Computed values

r²SCAN+rVV10 predicts that tungsten(V) oxytribromide (WOBr3) (space group C2/m) (uniaxial strain ε = +1% along [100]) has a distance from Br to its farthest first-shell neighbor of 2.641 Å.